DFT results

[PBEsol ΔSCF on r2SCAN+rVV10 geometries] bare Pt(111), surface Pt atom (bonded to 9 Pt, and to Al of the adsorbate; 0.1 Å above the adsorbate-free surface's top heavy atom; one of 3 alike) beside reacted AlMe3 (split into CH3Al (on Pt) and 2 × CH3 (on Pt)), coverage 0.94 per nm² (remark: its lab check passed, but had no case like this; other products may be lower): binding energy of the Pt 4f7/2 photoemission line (zero at the Fermi level, calibrated using one measured line) = 71.04 eV, binding energy offset of the platinum 4f7/2 photoemission peak from the substrate's own peak = -0.03 eV